Simulation summary

Crystal; Symmetry; System; Method; Work function φ [eV]; observed
CuAuSn; I4/mmm; (001) surface, 19.2 Å film; GGA-PBEsol; 4.62; -
MnP-type NiSi(001); Pnma; thickness t = 11.2 Å; DFT-LDA; 4.50; NiSi (Pnma): work function = 4.7 eV
Au3Cu; -; film with its surfaces parallel to the (111) planes, around 9 Å in thickness; GGA-PBEsol; 5.13; -
Mn2AlAs; P21; (100) surface, 14.1 Å film; DFT-LDA; 4.31; -